Crystal	Symmetry	System	Method	Remark	Surface energy per unit area [J/m2]
Ca2Pd2Ag	Immm	(100) surface, 4.5 Å film	HSE12s+SOC	doubtful: it includes the strain energy of another functional's geometry	0.9
Pt3Ag2 intermetallic	R-3m, no. 166	(10-11) slab, film 9.6 angstroms in thickness	EAM (force field)	-	1.8
Ag2CdSiS3Se (010) surface	Cm, no. 8	film 15.7 angstroms in thickness	HISS+SOC	doubtful: it includes the strain energy of another functional's geometry	0.4
V3Cu	Cmmm	(010) surface, 9.7 Å film	GGA-PBEsol	-	2.5
cesium platinum oxide Cs4PtO4	C2/m, no. 12	(010) slab, film 6.6 angstroms in thickness	r²SCAN	-	0.4
iron nickel selenide FeNiSe4	P2_1/c, no. 14	(010) slab, film 11.6 angstroms in thickness	HSE	doubtful: it includes the strain energy of another functional's geometry	0.5
Ta4Nb5 intermetallic	P-3m1, no. 164	(10-10) slab, film 4.0 angstroms in thickness	HSE	doubtful: it includes the strain energy of another functional's geometry	2.7
LaInO3	P21/m	(010) surface, 6.1 Å film	r²SCAN+SOC	doubtful: it includes the strain energy of another functional's geometry	1.0
La2Sc2Sb2P	I4/mmm	(100) surface, 12.0 Å film	GGA-PBEsol	-	0.8
LaScNi2Ga2	P-3m1	(10-10) surface, 7.4 Å film	HSE	doubtful: it includes the strain energy of another functional's geometry	1.1
Sc3Au2CuZn3 intermetallic	P-62m, no. 189	(10-10) slab, film 6.1 angstroms in thickness	GGA-PBEsol	-	1.6
TiFeIrGa intermetallic	F-43m, no. 216	(110) slab, film 6.3 angstroms in thickness	r²SCAN	doubtful	2.1
LaSc2Rh9 intermetallic	C2/m, no. 12	(100) slab, film 12.6 angstroms in thickness	rVV10	doubtful: it includes the strain energy of another functional's geometry	2.0
Nb6MoRu intermetallic	I4/mmm, no. 139	(100) slab, film 4.5 angstroms in thickness	GGA-PBEsol	-	2.6
ordered CdS0.75Te0.25 (11-20) surface	R3m, no. 160	film 10.6 angstroms in thickness	SG4	doubtful: it includes the strain energy of another functional's geometry	0.3
La4Ir2Rh intermetallic	C2/m, no. 12	(110) slab, film 12.2 angstroms in thickness	r²SCAN+D3(BJ)	-	1.2
PbSnO3	R-3c	(11-20) surface, 11.6 Å film	PET-MAD-S 1.6 (machine-learned potential)	-	1.2
WRu3	I4/mmm	(100) surface, 7.6 Å film	HSE12	doubtful: it includes the strain energy of another functional's geometry	3.4
silver tin antimonide AgSn5Sb4	I4/mmm, no. 139	(100) slab, film 6.0 angstroms in thickness	HISS	doubtful: it includes the strain energy of another functional's geometry	0.2
KHBr2 (100) surface	I4/mcm, no. 140	film 3.6 angstroms in thickness	HSE	-	0.1
cobalt chromium telluride CoCr2Te4	C2/m, no. 12	(001) slab, film 11.6 angstroms in thickness	GGA-PBEsol	-	1.0
magnesium copper tin selenide MgCu2SnSe4	Pmn2_1, no. 31	(010) slab, film 14.0 angstroms in thickness	GGA-PBEsol	-	0.5
KLi2AsBr6 (11-20) surface	R-3, no. 148	film 13.4 angstroms in thickness	PET-OMAD-S (machine-learned potential)	-	0.1
LaGa6 intermetallic	P4/nbm, no. 125	(101) slab, film 11.8 angstroms in thickness	PET-MAD-S 1.6 (machine-learned potential)	doubtful	0.8
VPtGa intermetallic	I4mm, no. 107	(110) slab, film 9.8 angstroms in thickness	HSE	doubtful: it includes the strain energy of another functional's geometry	1.8
tin telluride Sn2Te5	C2/m, no. 12	(100) slab, film 17.5 angstroms in thickness	optB86b-vdW	doubtful: it includes the strain energy of another functional's geometry	0.2
yttrium niobate (010) surface	P2/c, no. 13	film 16.2 angstroms in thickness	BEEF-vdW	doubtful: it includes the strain energy of another functional's geometry	1.2
Mg4Au5Al intermetallic	P4/mmm, no. 123	(101) slab, film 12.7 angstroms in thickness	r²SCAN+D3(BJ)-ATM	doubtful: it includes the strain energy of another functional's geometry	1.3
LaPbSbO6 (11-20) surface	P312, no. 149	film 8.2 angstroms in thickness	HSE	-	1.1
VCu2 intermetallic	P6/mmm, no. 191	(10-11) slab, film 10.0 angstroms in thickness	GGA-PBEsol	-	2.2
ZrMoO4	I41/amd	(110) surface, 5.3 Å film	r²SCAN	-	1.8
lead cadmium sulfide Pb5CdS6	P-3m1, no. 164	(10-10) slab, film 7.1 angstroms in thickness	HISS+SOC	doubtful: it includes the strain energy of another functional's geometry	0.3